Pb8SSe6Te [Cmmm], substitutional chlorine on the selenium site (ClSe) (site 2 of 2), 1 in 12 by hybrid DFT (HSE06) -> substitution energy 0.03 eV
Nb2WCo9 [P4/mmm], Ta substituting for Nb, 1 in 8 by DFT-PBEsol -> substitution energy -0.28 eV